Relaxed structures from a DFT study of these cases:
- a Si dangling bond (backed by two C and one O) with added H near the interface of SiO2 on 3C-SiC(001)
- a Si dangling bond (backed by two C and one O) near the interface of SiO2 on 3C-SiC(001)

They can include metastable forms and reference structures, such as a clean host or a free molecule. Learned potentials proposed many of the starting structures, and made any amorphous part.

A periodic cell (C78H5O73Si115, net moment 1 μB), relaxed in r2SCAN:
271
Lattice="11.1075 0 0 0 11.1075 0 -0.1106 0.0159 25.7535" pbc="T T T"
O 9.461 7.998 0
O 4.938 9.208 0.004
Si 0.564 4.382 0.482
Si 7.887 4.893 0.54
Si 3.499 5.717 0.469
Si 5.767 7.936 0.586
Si 8.606 9.256 0.587
Si 6.66 1.005 0.744
Si 2.709 1.571 0.656
Si 1.483 8.869 0.746
Si 10.984 0.109 0.804
Si 9.378 2.442 0.804
Si 5.154 3.365 0.817
Si 10.228 6.857 0.82
Si 4.186 10.301 0.887
C 2.065 5.069 1.544
C 4.601 6.848 1.591
C 1.26 0.944 1.75
C 6.469 4.302 1.723
C 7.196 8.575 1.654
C 8.038 1.684 1.837
C 3.819 2.531 1.813
C 10.635 3.432 1.752
C 8.916 5.94 1.751
C 0.397 7.763 1.798
C 9.704 10.266 1.769
C 5.497 0.051 1.868
C 2.866 9.453 1.854
Si 5.525 5.594 2.747
Si 0.404 2.196 2.846
Si 2.911 3.846 2.78
Si 1.265 6.407 2.765
Si 8.03 7.26 2.781
Si 3.751 8.101 2.802
Si 6.374 9.841 2.847
Si 8.874 0.41 2.891
Si 4.65 1.303 2.943
Si 7.246 3.018 2.886
Si 9.782 4.696 2.859
Si 10.596 9.002 2.88
Si 2.062 10.747 2.909
C 10.206 1.299 3.926
C 1.658 3.033 3.937
C 4.218 4.732 3.852
C 11.079 5.571 3.899
C 6.763 6.444 3.89
C 2.511 7.243 3.905
C 9.313 8.113 3.916
C 5.062 8.964 3.898
C 3.353 0.456 3.994
C 5.942 2.177 3.975
C 8.515 3.862 3.967
C 0.773 9.867 3.956
C 7.623 10.668 3.982
Si 11.043 0.028 5.041
Si 6.782 0.866 5.049
Si 2.491 1.751 5.036
Si 9.362 2.574 5.036
Si 5.061 3.468 4.999
Si 0.807 4.301 5.02
Si 7.636 5.17 4.997
Si 3.37 5.987 4.993
Si 10.203 6.844 4.998
Si 5.918 7.702 5.005
Si 1.649 8.548 5.001
Si 8.481 9.39 5.041
Si 4.214 10.25 5.024
C 5.494 0.007 6.127
C 1.222 0.88 6.129
C 8.071 1.719 6.123
C 3.767 2.611 6.091
C 10.641 3.433 6.124
C 6.348 4.335 6.07
C 2.086 5.151 6.102
C 8.925 5.995 6.105
C 4.635 6.855 6.095
C 0.371 7.7 6.092
C 7.201 8.537 6.122
C 2.928 9.402 6.106
C 9.772 10.256 6.114
Si 7.216 3.057 7.136
Si 8.931 0.429 7.2
Si 4.596 1.308 7.157
Si 0.378 2.15 7.225
Si 2.926 3.876 7.2
Si 9.779 4.711 7.207
Si 5.49 5.587 7.184
Si 1.226 6.426 7.192
Si 8.074 7.266 7.213
Si 3.779 8.127 7.197
Si 10.636 8.977 7.199
Si 6.356 9.823 7.21
Si 2.074 10.691 7.205
C 5.813 2.336 8.121
C 3.36 0.442 8.299
C 10.202 1.269 8.303
C 1.664 3.01 8.311
C 8.488 3.835 8.288
C 4.19 4.762 8.276
C 11.07 5.562 8.3
C 6.779 6.401 8.286
C 2.486 7.296 8.289
C 9.387 8.103 8.303
C 5.069 8.972 8.298
C 0.796 9.834 8.3
C 7.701 10.616 8.265
H 6.319 1.638 8.783
Si 2.514 1.729 9.403
Si 9.356 2.545 9.38
Si 5.041 3.498 9.352
Si 0.809 4.287 9.403
Si 7.632 5.115 9.373
Si 3.331 6.02 9.368
Si 10.235 6.838 9.406
Si 5.929 7.675 9.377
Si 1.638 8.561 9.403
Si 8.554 9.365 9.424
Si 4.212 10.255 9.381
Si 11.055 11.096 9.412
Si 7.119 0.417 9.729
C 8.933 5.958 10.434
C 7.252 8.485 10.443
C 1.208 0.861 10.487
C 8.159 1.679 10.548
C 3.827 2.608 10.457
C 10.629 3.394 10.465
C 6.354 4.241 10.47
C 2.079 5.179 10.491
C 4.615 6.835 10.453
C 0.394 7.718 10.545
C 2.911 9.404 10.495
C 5.508 11.087 10.456
C 9.826 10.232 10.567
Si 4.701 1.301 11.502
Si 2.959 3.91 11.548
Si 9.755 4.67 11.511
Si 5.476 5.555 11.526
Si 8.1 7.211 11.535
Si 6.417 9.781 11.493
Si 0.37 2.136 11.592
Si 7.236 2.938 11.571
Si 1.225 6.438 11.647
Si 3.773 8.104 11.565
Si 2.066 10.712 11.579
Si 8.986 0.392 11.708
Si 10.664 8.967 11.713
C 3.411 0.475 12.534
C 5.11 8.969 12.521
C 1.71 3.006 12.57
C 8.479 3.827 12.628
C 11.001 5.52 12.596
C 6.775 6.387 12.551
C 5.99 2.073 12.691
C 4.213 4.751 12.699
C 9.362 8.016 12.746
C 7.648 10.583 12.67
C 2.507 7.277 12.835
C 0.821 9.908 12.843
C 10.213 1.317 12.866
Si 4.257 10.271 13.518
Si 2.684 1.807 13.612
Si 0.793 4.245 13.597
Si 7.497 5.055 13.629
Si 5.992 7.725 13.562
Si 6.646 0.601 13.747
Si 5.095 3.415 13.669
Si 9.969 6.533 13.781
Si 8.378 9.237 13.785
Si 9.439 2.786 13.86
Si 3.614 6.128 13.911
Si 1.874 8.753 13.884
Si 0.225 0.259 13.986
O 3.871 2.611 14.444
O 6.29 4.258 14.446
O 3.189 9.53 14.444
O 5.337 11.02 14.432
O 1.577 1.049 14.507
O 10.76 3.506 14.465
H 1.724 4.87 14.489
O 8.643 5.829 14.469
O 4.888 6.999 14.451
O 7.103 8.463 14.489
H 9.23 9.716 14.861
O 7.538 0.604 15.089
O 10.879 6.559 15.108
O 8.57 2.788 15.255
O 1.187 8.572 15.334
O 3.186 5.735 15.433
O 10.678 0.041 15.472
Si 7.905 1.668 16.226
Si 0.443 7.48 16.23
Si 10.568 0.739 16.939
Si 2.643 5.57 16.935
O 0.21 2.168 16.965
O 2.09 4.057 16.963
H 5.911 9.607 16.967
O 6.577 2.048 17.051
O 10.445 8.173 17.139
O 8.998 1.042 17.216
O 1.43 6.621 17.168
Si 1.167 3.094 17.861
O 5.937 9.574 17.927
O 5.706 4.266 17.955
O 3.7 5.863 18.122
O -0.015 10.896 18.131
O 6.093 6.914 18.191
Si 6.079 2.764 18.416
O 8.247 8.343 18.407
O 2.146 2.046 18.608
Si 5.221 5.643 18.642
Si 9.761 7.871 18.567
Si 6.667 8.347 18.681
O 0.309 4.066 18.836
O 9.807 6.274 18.865
O 4.789 2.036 19.122
O 7.368 2.816 19.392
Si 10.619 10.447 19.616
Si 3.282 2.183 19.74
Si 10.539 5.1 19.711
O 10.537 8.812 19.659
O 9.116 10.982 19.863
O 5.439 5.476 20.236
O 3.117 3.671 20.328
O 6.448 8.566 20.274
O 9.446 4.168 20.459
O 0.456 0.046 20.723
Si 8.17 3.211 20.742
O 0.374 5.95 20.718
O 6.676 0.027 20.866
O 2.855 1.189 20.949
O 2.05 8.249 20.86
O 4.309 9.76 21.109
Si 8.263 0.276 21.165
Si 5.913 9.74 21.254
Si 1.529 6.801 21.428
O 8.575 1.832 21.491
O 2.881 5.92 21.452
O 7.172 4.018 21.701
Si 5.903 4.994 21.707
Si 1.589 0.552 21.765
Si 3.178 4.38 21.773
Si 3.021 9.138 21.85
O 4.66 4.205 22.377
O 8.719 10.393 22.389
O 2.163 10.345 22.495
O 6.29 6.258 22.595
O 2.088 3.842 22.811
O 6.329 9.49 22.809
O 0.99 1.551 22.916
O 1.121 7.039 22.991
O 3.476 8.174 23.072
O 8.202 7.808 23.317
Si 7.867 9.399 23.354
Si 1.443 2.814 23.852
Si 7.106 6.742 23.879
Si 2.382 7.372 23.956
O 2.96 6.079 24.689
O 0.371 3.581 24.798
O 7.708 5.59 24.818
O 6.056 7.369 24.911
O 8.087 9.885 24.881
O 2.465 2.412 25.029
O 1.997 8.238 25.213
H 7.033 0.24 25.4
O 3.323 0.293 25.738
O 10.049 1.272 25.726
O 5.76 2.227 25.705
O 8.499 3.564 25.691
O 4.339 4.516 25.707
O 10.878 5.776 25.677
O 0.521 10.073 25.737

A periodic cell (C78H5O73Si115, charge -1), relaxed in r2SCAN:
271
Lattice="11.1075 0 0 0 11.1075 0 -0.1106 0.0159 25.7535" pbc="T T T"
O 9.458 7.989 0.005
O 4.933 9.198 0.013
Si 0.564 4.379 0.496
Si 3.501 5.706 0.482
Si 7.886 4.885 0.551
Si 5.766 7.928 0.598
Si 8.603 9.246 0.6
Si 2.708 1.562 0.667
Si 10.98 0.105 0.81
Si 6.658 0.999 0.756
Si 9.376 2.438 0.813
Si 5.152 3.356 0.824
Si 10.226 6.851 0.83
Si 1.478 8.866 0.755
Si 4.183 10.293 0.899
C 2.065 5.062 1.551
C 4.6 6.835 1.596
C 6.467 4.295 1.724
C 7.193 8.564 1.663
C 1.256 0.94 1.751
C 8.037 1.679 1.843
C 3.817 2.523 1.819
C 10.634 3.427 1.758
C 8.915 5.933 1.757
C 0.395 7.757 1.803
C 9.702 10.26 1.771
C 5.495 0.043 1.875
C 2.861 9.445 1.859
Si 2.913 3.837 2.795
Si 5.524 5.581 2.761
Si 1.262 6.402 2.777
Si 8.027 7.247 2.798
Si 3.747 8.09 2.81
Si 8.874 0.404 2.899
Si 0.405 2.191 2.858
Si 7.244 3.015 2.896
Si 9.78 4.691 2.873
Si 10.592 8.997 2.89
Si 6.37 9.833 2.86
Si 2.055 10.743 2.916
Si 4.649 1.296 2.956
C 10.203 1.298 3.928
C 1.659 3.028 3.945
C 4.22 4.719 3.863
C 11.078 5.566 3.906
C 6.761 6.425 3.901
C 2.508 7.235 3.911
C 9.31 8.107 3.921
C 5.056 8.946 3.895
C 3.341 0.452 3.992
C 5.942 2.176 3.976
C 8.514 3.856 3.974
C 0.768 9.862 3.96
C 7.626 10.661 3.981
Si 11.037 0.027 5.045
Si 6.776 0.858 5.041
Si 9.359 2.57 5.047
Si 5.065 3.453 5.022
Si 0.81 4.297 5.031
Si 7.633 5.152 5.02
Si 3.371 5.977 5.001
Si 10.198 6.84 5.008
Si 5.913 7.689 5.01
Si 1.646 8.545 5.01
Si 8.475 9.385 5.05
Si 4.208 10.243 5.01
Si 2.495 1.744 5.052
C 1.213 0.88 6.128
C 8.07 1.712 6.125
C 3.778 2.593 6.112
C 10.639 3.436 6.13
C 6.354 4.304 6.104
C 2.09 5.145 6.113
C 8.922 5.994 6.115
C 4.635 6.837 6.099
C 0.366 7.7 6.1
C 7.189 8.529 6.116
C 2.924 9.399 6.108
C 9.768 10.258 6.116
C 5.483 11.103 6.072
Si 8.93 0.431 7.213
Si 4.627 1.261 7.195
Si 0.381 2.156 7.234
Si 7.217 3.014 7.194
Si 2.939 3.866 7.213
Si 9.778 4.716 7.219
Si 5.498 5.572 7.202
Si 1.228 6.426 7.2
Si 8.067 7.274 7.219
Si 3.775 8.111 7.199
Si 10.626 8.984 7.207
Si 6.315 9.834 7.207
Si 2.057 10.695 7.21
C 5.902 2.211 8.231
C 3.313 0.45 8.301
C 10.203 1.286 8.312
C 1.661 3.025 8.319
C 8.502 3.838 8.306
C 4.216 4.731 8.294
C 11.066 5.579 8.308
C 6.784 6.405 8.296
C 2.485 7.289 8.294
C 9.368 8.13 8.308
C 5.05 8.94 8.29
C 0.785 9.835 8.306
C 7.687 10.638 8.26
Si 6.322 0.568 8.93
Si 11.049 0.005 9.416
Si 2.5 1.737 9.403
Si 9.402 2.581 9.4
Si 5.092 3.449 9.364
Si 0.826 4.316 9.41
Si 7.639 5.123 9.38
Si 3.35 6.015 9.37
Si 10.222 6.862 9.407
Si 5.925 7.688 9.369
Si 1.634 8.565 9.403
Si 8.541 9.422 9.406
Si 4.205 10.262 9.351
H 7.622 1.136 10.108
C 8.93 5.982 10.444
C 7.249 8.541 10.433
C 1.203 0.877 10.502
C 3.826 2.618 10.463
C 10.661 3.436 10.487
C 6.371 4.254 10.491
C 2.091 5.201 10.502
C 4.624 6.847 10.458
C 0.385 7.737 10.55
C 2.897 9.411 10.494
C 5.489 11.109 10.455
C 9.808 10.269 10.578
C 8.292 1.783 10.667
Si 4.705 1.318 11.504
Si 9.765 4.705 11.526
Si 5.488 5.573 11.528
Si 8.099 7.253 11.528
Si 6.402 9.842 11.462
Si 0.388 2.164 11.611
Si 7.261 2.988 11.615
Si 2.97 3.928 11.551
Si 1.232 6.464 11.65
Si 3.777 8.127 11.556
Si 2.071 10.728 11.581
Si 9.029 0.438 11.749
Si 10.658 8.996 11.713
C 3.412 0.5 12.541
C 5.114 9.01 12.5
C 1.724 3.035 12.591
C 11.008 5.556 12.609
C 6.78 6.423 12.551
C 7.65 10.626 12.635
C 5.995 2.107 12.692
C 8.5 3.876 12.674
C 4.225 4.773 12.703
C 9.36 8.049 12.745
C 2.517 7.298 12.841
C 10.244 1.349 12.911
C 0.827 9.927 12.853
Si 5.992 7.769 13.543
Si 4.268 10.3 13.511
Si 2.697 1.831 13.624
Si 0.807 4.284 13.603
Si 7.504 5.105 13.647
Si 6.647 0.633 13.72
Si 5.107 3.444 13.674
Si 9.965 6.573 13.783
Si 8.372 9.281 13.758
Si 9.465 2.828 13.893
Si 3.63 6.151 13.905
Si 1.892 8.774 13.884
Si 0.254 0.278 14.002
O 4.892 7.044 14.444
O 3.207 9.554 14.446
O 5.351 11.043 14.43
O 1.601 1.071 14.537
O 3.887 2.635 14.457
O 10.785 3.553 14.498
O 6.299 4.291 14.46
H 1.736 4.928 14.485
O 8.637 5.891 14.498
O 7.099 8.513 14.475
H 9.215 9.767 14.838
O 7.555 0.646 15.057
O 10.878 6.601 15.111
O 8.61 2.819 15.303
O 3.236 5.732 15.439
O 1.225 8.589 15.35
O 10.713 0.029 15.492
Si 7.92 1.675 16.221
Si 0.468 7.499 16.23
Si 10.572 0.73 16.947
Si 2.66 5.566 16.923
H 5.941 9.595 16.939
O 0.198 2.168 16.989
O 2.093 4.055 16.952
O 6.591 2.041 17.057
O 8.996 1.013 17.212
O 1.449 6.617 17.158
O 10.484 8.188 17.164
Si 1.175 3.096 17.857
O 5.957 9.568 17.899
O 5.724 4.263 17.965
O 3.705 5.845 18.129
O 6.096 6.912 18.192
O -0.011 10.897 18.151
Si 6.092 2.757 18.418
O 8.26 8.33 18.398
O 2.161 2.051 18.602
Si 5.227 5.638 18.644
Si 9.777 7.871 18.573
Si 6.679 8.345 18.667
O 0.332 4.071 18.844
O 9.82 6.274 18.871
O 4.8 2.033 19.127
O 7.378 2.807 19.401
Si 10.617 10.447 19.63
Si 3.291 2.181 19.739
Si 10.553 5.098 19.714
O 10.531 8.813 19.681
O 9.115 10.985 19.877
O 5.447 5.479 20.239
O 3.127 3.665 20.337
O 6.458 8.576 20.259
O 9.459 4.161 20.457
O 0.454 0.044 20.739
Si 8.179 3.21 20.747
O 0.38 5.948 20.728
O 6.676 0.03 20.877
O 2.858 1.181 20.942
O 2.055 8.244 20.866
O 4.315 9.751 21.11
Si 8.263 0.276 21.18
Si 5.919 9.736 21.254
Si 1.539 6.796 21.437
O 8.578 1.833 21.505
O 2.89 5.914 21.453
O 7.186 4.027 21.7
Si 5.912 4.997 21.711
Si 1.595 0.552 21.771
Si 3.187 4.375 21.78
Si 3.027 9.133 21.857
O 4.672 4.2 22.378
O 8.718 10.39 22.401
O 2.173 10.345 22.498
O 6.293 6.26 22.601
O 2.1 3.838 22.818
O 6.333 9.478 22.806
O 0.998 1.555 22.915
O 1.129 7.032 22.997
O 3.48 8.17 23.077
O 8.206 7.8 23.318
Si 7.867 9.39 23.365
Si 1.45 2.812 23.864
Si 7.108 6.738 23.892
Si 2.386 7.37 23.97
O 2.967 6.079 24.698
O 0.378 3.582 24.804
O 7.704 5.58 24.822
O 6.061 7.374 24.915
O 8.082 9.873 24.889
O 2.471 2.398 25.031
O 1.988 8.242 25.213
H 7.032 0.237 25.408
O 3.322 0.284 25.745
O 10.046 1.269 25.728
O 5.758 2.218 25.71
O 8.501 3.56 25.695
O 4.335 4.504 25.708
O 10.877 5.77 25.684
O 0.517 10.069 25.74

A periodic cell (C78H5O73Si115, charge +1), relaxed in HSE06:
271
Lattice="11.1075 0 0 0 11.1075 0 -0.1106 0.0159 25.7535" pbc="T T T"
O 3.447 0.265 0.02
O 10.173 1.253 0.014
O 9.473 7.995 0.037
O 4.948 9.194 0.043
O 0.642 10.057 0.025
Si 0.579 4.375 0.504
Si 3.509 5.714 0.501
Si 7.899 4.888 0.564
Si 5.778 7.924 0.614
Si 8.61 9.249 0.608
Si 2.719 1.558 0.68
Si 10.993 0.106 0.839
Si 6.674 1.002 0.771
Si 9.393 2.44 0.837
Si 5.162 3.357 0.842
Si 10.238 6.852 0.848
Si 1.488 8.864 0.773
Si 4.198 10.291 0.916
C 2.075 5.063 1.576
C 4.611 6.839 1.627
C 6.479 4.298 1.748
C 7.204 8.566 1.685
C 1.275 0.938 1.782
C 3.827 2.523 1.838
C 10.655 3.427 1.784
C 8.924 5.935 1.778
C 0.406 7.758 1.83
C 9.709 10.261 1.795
C 5.509 0.046 1.895
C 8.049 1.683 1.868
C 2.876 9.445 1.884
Si 2.924 3.839 2.802
Si 5.534 5.585 2.769
Si 1.275 6.4 2.784
Si 8.037 7.252 2.802
Si 3.76 8.095 2.824
Si 8.884 0.406 2.911
Si 0.425 2.191 2.872
Si 7.255 3.017 2.903
Si 9.793 4.693 2.878
Si 10.602 8.998 2.898
Si 6.384 9.834 2.865
Si 2.073 10.743 2.931
Si 4.661 1.298 2.961
C 10.22 1.296 3.942
C 4.229 4.719 3.881
C 11.089 5.567 3.92
C 6.77 6.433 3.917
C 2.52 7.236 3.927
C 9.318 8.108 3.934
C 5.072 8.964 3.923
C 3.367 0.454 4.021
C 5.951 2.173 3.995
C 1.684 3.026 3.974
C 8.524 3.86 3.987
C 0.782 9.863 3.976
C 7.629 10.664 4.002
Si 9.377 2.573 5.037
Si 5.076 3.457 5.02
Si 0.816 4.298 5.033
Si 7.646 5.161 5.013
Si 3.378 5.979 5.006
Si 10.209 6.841 5.007
Si 5.923 7.696 5.017
Si 1.657 8.544 5.01
Si 8.489 9.384 5.048
Si 4.222 10.249 5.041
Si 11.053 0.027 5.051
Si 6.791 0.865 5.053
Si 2.518 1.741 5.07
C 1.231 0.88 6.145
C 8.088 1.712 6.119
C 10.645 3.435 6.135
C 6.357 4.312 6.103
C 2.094 5.144 6.118
C 8.928 5.996 6.117
C 4.641 6.847 6.108
C 0.376 7.699 6.102
C 7.204 8.536 6.13
C 2.934 9.402 6.119
C 9.777 10.254 6.121
C 5.508 0.014 6.156
C 3.817 2.594 6.158
Si 7.258 3.037 7.132
Si 8.94 0.426 7.197
Si 4.621 1.274 7.225
Si 0.378 2.153 7.227
Si 2.923 3.87 7.211
Si 9.785 4.719 7.209
Si 5.5 5.585 7.19
Si 1.229 6.426 7.195
Si 8.075 7.269 7.213
Si 3.78 8.123 7.2
Si 10.64 8.978 7.197
Si 6.358 9.81 7.212
Si 2.074 10.689 7.21
C 3.354 0.443 8.321
C 10.2 1.274 8.298
C 5.986 2.187 8.284
C 1.657 3.015 8.316
C 8.492 3.846 8.288
C 4.194 4.753 8.274
C 11.065 5.574 8.302
C 6.775 6.411 8.289
C 2.486 7.295 8.289
C 9.376 8.123 8.297
C 5.062 8.974 8.298
C 0.794 9.838 8.301
C 7.678 10.647 8.277
H 6.54 2.526 9.187
Si 6.864 0.73 9.397
Si 2.487 1.732 9.406
Si 9.352 2.549 9.372
Si 4.985 3.527 9.386
Si 0.797 4.297 9.4
Si 7.627 5.132 9.365
Si 3.324 6.026 9.369
Si 10.224 6.855 9.4
Si 5.921 7.689 9.372
Si 1.631 8.563 9.398
Si 8.543 9.386 9.399
Si 4.198 10.245 9.387
Si 11.041 11.103 9.403
C 5.519 0.009 10.408
C 8.919 5.976 10.422
C 4.607 6.846 10.444
C 7.243 8.527 10.425
C 1.189 0.867 10.481
C 8.085 1.671 10.476
C 3.803 2.612 10.455
C 10.613 3.403 10.457
C 6.336 4.254 10.46
C 2.066 5.191 10.483
C 0.379 7.734 10.535
C 2.896 9.409 10.491
C 9.792 10.252 10.547
Si 4.692 1.307 11.494
Si 2.935 3.928 11.545
Si 9.74 4.686 11.497
Si 5.462 5.574 11.52
Si 8.09 7.239 11.519
Si 6.385 9.811 11.463
Si 0.349 2.147 11.583
Si 7.221 2.943 11.566
Si 1.21 6.453 11.638
Si 3.753 8.111 11.557
Si 2.045 10.718 11.57
Si 8.945 0.42 11.662
Si 10.641 8.986 11.696
C 3.395 0.486 12.509
C 6.763 6.408 12.526
C 5.092 8.995 12.486
C 1.688 3.021 12.553
C 8.463 3.84 12.6
C 10.983 5.536 12.576
C 7.619 10.609 12.617
C 5.972 2.086 12.674
C 4.198 4.765 12.677
C 9.346 8.035 12.724
C 10.176 1.331 12.827
C 2.492 7.288 12.819
C 0.797 9.922 12.819
Si 5.979 7.752 13.532
Si 4.238 10.285 13.498
Si 2.665 1.82 13.588
Si 5.076 3.429 13.649
Si 0.772 4.263 13.583
Si 7.481 5.071 13.604
Si 6.626 0.616 13.724
Si 8.36 9.269 13.742
Si 9.417 2.797 13.835
Si 9.952 6.551 13.764
Si 3.603 6.139 13.894
Si 1.852 8.767 13.864
Si 0.194 0.271 13.964
O 3.854 2.62 14.411
O 10.74 3.51 14.432
O 6.272 4.276 14.409
O 8.628 5.842 14.437
O 4.867 7.032 14.411
O 7.091 8.495 14.447
O 3.169 9.542 14.413
O 5.319 11.033 14.402
O 1.551 1.058 14.46
H 1.708 4.895 14.471
H 9.213 9.779 14.802
O 7.521 0.621 15.057
O 10.863 6.581 15.082
O 8.541 2.799 15.215
O 1.158 8.589 15.304
O 3.207 5.707 15.403
O 10.663 0.068 15.453
Si 7.887 1.683 16.203
Si 0.439 7.489 16.213
Si 10.558 0.759 16.931
O 2.074 4.07 16.938
Si 2.656 5.569 16.911
O 6.569 2.07 17.03
O 0.212 2.178 16.964
H 5.889 9.578 16.973
O 1.46 6.639 17.113
O 10.446 8.156 17.139
O 8.988 1.067 17.182
Si 1.169 3.109 17.857
O 5.949 9.575 17.928
O 5.73 4.275 17.983
O 3.711 5.851 18.094
O -0.049 10.912 18.125
O 6.084 6.925 18.193
Si 6.085 2.762 18.417
O 8.249 8.327 18.406
O 2.16 2.073 18.596
Si 5.224 5.651 18.65
Si 9.764 7.869 18.573
Si 6.671 8.348 18.688
O 0.322 4.084 18.831
O 9.823 6.279 18.884
O 4.791 2.036 19.109
O 7.376 2.786 19.385
O 10.536 8.828 19.646
Si 10.604 10.46 19.617
Si 3.29 2.179 19.736
Si 10.544 5.095 19.723
O 9.105 10.984 19.891
O 5.424 5.509 20.247
O 6.457 8.57 20.278
O 3.134 3.652 20.357
O 9.454 4.143 20.442
O 0.45 0.058 20.714
Si 8.171 3.201 20.733
O 0.368 5.93 20.75
O 6.669 0.016 20.901
O 2.852 1.17 20.925
O 2.039 8.223 20.89
O 4.311 9.728 21.133
Si 8.253 0.274 21.193
Si 5.913 9.724 21.273
O 8.556 1.833 21.509
O 2.875 5.901 21.475
Si 1.525 6.778 21.459
O 7.179 4.038 21.665
Si 5.912 5.009 21.705
Si 1.589 0.55 21.754
Si 3.196 4.367 21.794
Si 3.011 9.124 21.865
O 4.683 4.213 22.385
O 8.713 10.397 22.421
O 2.154 10.343 22.484
O 6.311 6.252 22.619
O 2.126 3.83 22.85
O 6.335 9.464 22.824
O 1.008 1.553 22.913
O 1.121 7.01 23.024
O 3.456 8.177 23.101
O 8.214 7.803 23.355
Si 7.868 9.392 23.374
Si 1.456 2.8 23.868
Si 7.119 6.733 23.904
Si 2.376 7.364 23.983
O 2.977 6.09 24.731
O 0.395 3.578 24.825
O 7.716 5.58 24.846
O 6.075 7.353 24.949
O 8.077 9.873 24.909
O 2.46 2.383 25.055
O 1.977 8.223 25.241
H 7.065 0.233 25.437
O 5.772 2.221 25.738
O 8.515 3.561 25.73
O 4.341 4.51 25.746
O 10.889 5.768 25.717
